According to rev-vdW-DF2, O occupying an interstitial site under the (131) surface of TiSi₂ in the C54 structure with mixed Si/Ti termination (axes a < b < c, the most weakly bound atom of an adsorbed layer of 5.4 O atoms/nm² (4 per cell), with the others left on the surface, most stable site up to 2.15 Å deep) (remark: metastable, as a structure with another adatom moved lies lower) has a height of O above the clean surface's top atoms of -0.70 Å, a distance from O to the nearest Si of 1.72 Å, a distance from O to the nearest Ti of 1.98 Å, a distance from O to the nearest other O of the layer of 2.46 Å and a Bader charge of O of -1.44 e.